Computed values

Task: estimate the optB88-vdW//rev-vdW-DF2 result for AlH$_2$* dissociation to AlH* + H* on the RhAl(110) surface exposing both Al and Rh (remark: the same calculation in rev-vdW-DF2 missed its lab check).
Answer: intrinsic activation energy of the surface step, from the adsorbed reactant 0.05 eV

Task: estimate the rev-vdW-DF2 result for the reaction CH2CCH* → CHCCH* + H* on Ru(10-11) (remark: this method missed its lab check).
Answer: intrinsic activation energy of the surface step, from the adsorbed reactant 0.35 eV

Q: What does RPBE//rev-vdW-DF2 give for the reaction P2* → 2 P* on Si-terminated Mo3Si(110) (remark: a bond is so stretched that an adsorbate may be little more than its pieces)?
A: The intrinsic activation energy of the surface step, from the adsorbed reactant is 0.27 eV.

Q: What does optB88-vdW//rev-vdW-DF2 give for the surface reaction H$_2$(ad) → 2 H(ad) on Rh(111) with coadsorbed acetylacetonate (acac) at 2.5 nm⁻² (1.57 nm² cell, acac: acetylacetonate) (remark: the same calculation in rev-vdW-DF2 missed its lab check on clean surfaces' barriers)?
A: The intrinsic activation energy of the surface step, from the adsorbed reactant is 0.08 eV, the reverse barrier height, E$_b$,rev, from products at infinite separation on the surface is 0.19 eV and the E$_a$,app (from the gas-phase reactant) is -0.21 eV.

Q: What does r²SCAN+rVV10//rev-vdW-DF2 give for Al(CH$_3$)Cl$_2$* dissociation to Al(CH$_3$)Cl* + Cl* at the (321) surface of molybdenum (remark: the same calculation in rev-vdW-DF2 missed its lab check; the saddle is mainly another motion than the bond's breaking; further bonds break past the saddle)?
A: The intrinsic activation energy of the surface step, from the adsorbed reactant is 0.04 eV and the E$_a$,app (from the gas-phase reactant) is -3.45 eV.

Task: estimate the RPBE//rev-vdW-DF2 result for the dissociation of adsorbed PO into adsorbed O and P on Si-terminated NiSi$_2$(111).
Answer: intrinsic activation energy of the surface step, from the adsorbed reactant 0.72 eV

Task: estimate the r²SCAN+rVV10//rev-vdW-DF2 result for SiF$_3$CH$_3$(ads) → SiF$_2$CH$_3$(ads) + F(ads) on Si-terminated PtSi(011) (axes b < a < c) (remark: the same calculation in rev-vdW-DF2 missed its lab check).
Answer: intrinsic activation energy of the surface step, from the adsorbed reactant 0.93 eV and E$_a$,app (from the gas-phase reactant) 0.59 eV

Task: estimate the r²SCAN+rVV10//rev-vdW-DF2 result for the reaction cyclo[CCCHCHCH]* → CCHCHCHC* on Si-terminated ZrSi2(021) (axes c < a < b) (remark: the same calculation in rev-vdW-DF2 missed its lab check; the saddle has no imaginary mode on a rigid slab).
Answer: intrinsic activation energy of the surface step, from the adsorbed reactant 1.23 eV

Task: estimate the rev-vdW-DF2 result for Al(CH$_3$)$_2$Cl$_2$* dissociation to Al(CH$_3$)$_2$Cl* + Cl* on the IrAl(110) surface exposing both Al and Ir (remark: this method missed its lab check).
Answer: intrinsic activation energy of the surface step, from the adsorbed reactant 0.21 eV

Task: estimate the rev-vdW-DF2 result for NiF$_2$* dissociation to NiF* + F* on the NiSi(111) surface exposing both Ni and Si (remark: this method missed its lab check; the saddle has no imaginary mode on a rigid slab; the surface itself rearranges; the barrier may be too low, as DFT didn't follow the whole path).
Answer: intrinsic activation energy of the surface step, from the adsorbed reactant 0.13 eV

Q: What does r²SCAN+rVV10//rev-vdW-DF2 give for the reaction Al(C2H5)(acac)* → Al(acac)* + C2H5* on Al-terminated θ-CuAl2(001) (acac: acetylacetonate) (remark: the same calculation in rev-vdW-DF2 missed its lab check)?
A: The intrinsic activation energy of the surface step, from the adsorbed reactant is 1.32 eV.

Task: estimate the r²SCAN+rVV10//rev-vdW-DF2 result for SiCl$_3$* dissociation to SiCl$_2$* + Cl* at the (111) surface of copper (remark: the same calculation in rev-vdW-DF2 missed its lab check).
Answer: intrinsic activation energy of the surface step, from the adsorbed reactant 0.19 eV

Task: estimate the RPBE//rev-vdW-DF2 result for the reaction Hf(N(CH3)2)2(NH2)* → Hf(N(CH3)2)2* + NH2* on Hf/N-terminated HfN(100) (remark: the program warned about an electronic state).
Answer: intrinsic activation energy of the surface step, from the adsorbed reactant 0.77 eV

Q: What does r²SCAN+rVV10//rev-vdW-DF2 give for the reaction Co(CH2CHCH2)(CO)* → Co(CO)* + CH2CHCH2* on Co/Si-terminated CoSi2(110) (remark: the same calculation in rev-vdW-DF2 missed its lab check; a much lower path may exist)?
A: The intrinsic activation energy of the surface step, from the adsorbed reactant is 1.34 eV.

Task: estimate the rev-vdW-DF2 result for the reaction cod* → cyclo[CCH2CH2CHCHCH2CH2CH]* + H* on Ir(111) (cod: 1,5-cyclooctadiene) (remark: this method missed its lab check).
Answer: intrinsic activation energy of the surface step, from the adsorbed reactant 0.13 eV and E$_a$,app (from the gas-phase reactant) -1.95 eV

Task: estimate the RPBE//rev-vdW-DF2 result for the fragmentation of surface-bound C$_2$H$_5$ into surface-bound CH$_3$ and CH$_2$ on the (001) face of beta-Mo$_2$N terminated by molybdenum and nitrogen.
Answer: intrinsic activation energy of the surface step, from the adsorbed reactant 1.26 eV